According to PBEsol ΔSCF on r2SCAN+rVV10 geometries, a surface Hf atom (bonded to 7 O; 1.9 Å below the adsorbate-free surface's top heavy atom) beside reacted F2 (split into 2 × F (on Hf)) on monoclinic HfO2(-111) hydroxylated to 2.3 bridged and 2.3 terminal OH groups/nm² (coverage 0.76 per nm²) (remark: its lab check passed, but had no case like this; its calibration, in a metal, may not carry over; other products may be lower; less sure for a transition metal in a compound) has a Hf 4f7/2 BE (vs. E_vac of the adsorbate-free surface, one-point calibration to experiment) of 21.23 eV.